DFT (PBEsol) gives random substitution of silicon by fluorine in TiSi2 in #70 (defect-to-lattice-site ratio 11.9:100, corresponding to 18% of the silicon positions) (remark: the lattice partly rebuilt itself on relaxing) a shortest F–F distance of 2.28 Å, a closest F···Ti contact of 1.89 Å, a closest F···Si contact of 1.80 Å, a shortest Ti–Ti distance of 2.78 Å, a closest Ti···Si contact of 2.43 Å and a shortest Si–Si distance of 2.28 Å.